DFT results

Within r2SCAN, NiCa2C2 in C2/c is found to have an interband ε2 (3 eV) of 5.7 and an interband ε2 (5 eV) of 4.1.

Within r2SCAN, U2AsN2 in P-3m1 is found to have an interband ε2 (3 eV) of 12 and an interband ε2 (5 eV) of 8.2.

Within r2SCAN, Ga3PdLa in Cmcm is found to have an interband ε2 (3 eV) of 15 and an interband ε2 (5 eV) of 8.4.

Within r2SCAN, CuAgSe2 in C2/m is found to have an interband ε2 (3 eV) of 2.9 and an interband ε2 (5 eV) of 9.1.